Calculated properties

amorphous InGaZnO4 of low density (5.24 g/cm³), Zn atom (bonded to 4 O; 2.47 Å from the defect) at interstitial H (charge -1; as a hydroxyl; nearest metals Zn at 2.5 Å, In at 2.7 Å, In at 2.7 Å, Zn at 3.1 Å and In at 3.3 Å)
functional: r2SCAN
remark: not checked against measurements; a learned potential made the glass; it may ionize in a larger cell; metals trap two of the electrons, and in HSE06 such forms are almost never as stable as charge +1; includes a lasting rearrangement of the glass; without the cell's charged background, about 0.2 eV higher per unit of positive charge; with the core hole its sign may differ
initial-state zinc 1s core-electron binding energy minus its mean value in the film without defects: -0.08 eV
initial-state contribution to the Zn 1s binding energy shift, referenced to the same atom with no defect present: -0.09 eV

gas-phase reaction GaMe2(CH2SiMe3) → GaMe2 + CH2SiMe3
functional: ωB97M(2)//PBE0-D3(BJ)
remark: not checked against measurements
bond dissociation energy at 298 K (as an enthalpy): 328.5 kJ/mol

wurtzite GaN (P63mc), Rh on Ga's site, net spin 2 μB at charge 0 and 3 μB at charge -1
functional: HISS
remark: such values missed their lab check
PL FWHM (0 K, electron capture, initial charge 0): 0.49 eV
PL FWHM (0 K, hole capture, initial charge -1): 0.46 eV

α-tin(II) oxide, interstitial phosphorus atom (P(i))
functional: r2SCAN+rVV10
minimum P–Sn interatomic distance in charge state -1: 2.31 Å

single In_Si defect 4.1 Å beneath the Si-terminated NbSi2(10-12) surface
functional: rev-vdW-DF2
remark: this method missed its lab check on pure metals
substitutional impurity formation energy (μ_In set by gaseous InH3 minus 3/2 H2, μ_Si by bulk solid Si): -0.25 eV

amorphous phase of In-Ga-Zn-O with 3:1:2 cation stoichiometry, O atom (bonded to 2 In and 1 Ga; 3.74 Å from the defect) at interstitial H (charge -1; as H on metal; nearest metals Zn at 1.8 Å, In at 1.9 Å, In at 2.8 Å, Zn at 3.1 Å and Ga at 3.3 Å)
functional: HSE06 on r2SCAN geometries
remark: such values missed their lab check; a learned potential made the glass; usually not the lowest form at this charge
¹⁷O quadrupolar coupling constant C_Q: 5.34 MHz

the reaction IrH(PF3)4(g) + 1/8 (CH3)3CNH2(g) → Ir(s) + 4 PF3(g) + 1/2 CH4(g) + 1/8 NH3(g)
functional: rev-vdW-DF2
remark: this method missed its lab check, putting depositions too far uphill
electronic energy of reaction: 1.68 eV
reaction free energy at 200 °C with each gas at 1 bar: -1.19 eV
reaction free energy at 300 °C with each gas at 1 bar: -1.74 eV
reaction free energy at 400 °C with each gas at 1 bar: -2.27 eV

polar Pca2₁ phase of ZrO2 with 3.12 cat.% Sr and 3.12 cat.% W, 0 GPa, Zr30SrWO64 quasirandom supercell, single configuration
functional: PBEsol
remark: not checked against measurements
average high-frequency dielectric constant ε∞: 5.55